Calculated properties

Formula, Space group, System, Theory, Result
Ta2GaC MAX phase, -, -, "r2SCAN, Reuss's bound at 300 K", bulk modulus (Reuss bound) at 300 K calculated with r²SCAN 202.1 GPa
Sr2Ti3O8, "C2/m, no. 12", -, HSE06, calculated VBM–CBM gap 4.5 eV
Al11O15N, "P1, no. 1", -, derived from first-order quasi-harmonic phonons in HSE06 (with r2SCAN's k-mesh correction), relaxation strength for thermoelastic damping at 300 K from HSE06 4.64 parts per thousand
MgGa2SnN4, "Pc, no. 7", -, r2SCAN, electronic dielectric permittivity εel (r2SCAN meta-GGA) 5.56
Ba3Sb2O, Pbam, -, TASK, calculated energy difference ΔEg between the smallest direct and fundamental band gaps in TASK 0.08 eV
Cu11Nb6O26, P-1, -, r2SCAN+U, "phonon mean free path at 50% cumulative lattice thermal conductivity at 300 K (BTE, r2SCAN+U) 34.8 nm; r2SCAN+U BTE 4ph share of heat-carrying phonon scattering at T = 300 K 5.8 %"
(1 0 0) MgAl2O4 spinel surface, "Fd-3m, no. 227", -, r2SCAN+rVV10, ionisation energy 6.5 eV
CaGa2Te4, "I422, no. 97", temperature: 300, r2SCAN+rVV10, "LTC in the direction of easiest heat flow at 300 K from the phonon Boltzmann equation at the r2SCAN level 2.45 W/(m K); Tr(κL)/3 of the isotopically pure material at 300 K (BTE, r2SCAN functional) 1.42 W/(m K); four-phonon contribution to the total scattering rate of heat-carrying phonons at 300 K (BTE, r2SCAN) 11.9 %; phonon mean free path at which the normalized cumulative κL reaches 0.5 (BTE with r2SCAN, T = 300 K) 16.2 nm; r2SCAN-BTE κl ∥ a at 300 K 0.86 W/(m K); κL along b at 300 K (r2SCAN, phonon BTE) 0.86 W/(m K)"
Fe5Co6Al, "Immm, no. 71", -, r2SCAN, "hyperbolic bandwidth 0.00 eV; chroma C* 1; L* 78.1; CIELAB red–green component 1; b* color value (+ yellow, − blue) 1; minimum ħω_p over polarizations 5.83 eV"
Sc4SbTe4, "I4/m, no. 87", -, r2SCAN+rVV10, D_calc 5.43 g/cm^3; ΔE vs. competing phases 79 meV per atom; cohesive energy (E_coh) 4.58 eV per atom; DOS at EF 0.33 per eV per atom
chalcopyrite NaPN2, I-42d, -, r2SCAN, bulk modulus B 143 GPa
Ca2Hf7O16, "R-3, no. 148", -, Boltzmann equation in r2SCAN, "fractional contribution of intermode tunnelling to κph at T = 300 K from the phonon Boltzmann equation in r2SCAN 13.35 %; max/min LTC anisotropy at 300 K (DFT-r2SCAN + BTE) 1.01; minimum over directions of the lattice thermal conductivity κl at 300 K from r2SCAN Boltzmann transport 4.72 W/(m K); mean relative phonon linewidth at 300 K (BTE, r2SCAN) 2.68 %; average κL at 300 K (BTE, r2SCAN) 4.73 W/(m K); r²SCAN κl,avg at T = 300 K and grain size d = 20 nm 2.12 W/(m K)"